At the PET-MAD-S 1.6 (machine-learned potential) level, AlMg2NaSe4 (I-42m, #121) (remark: without LO-TO splitting) shows an ω_max(Γ) of 359 cm-1.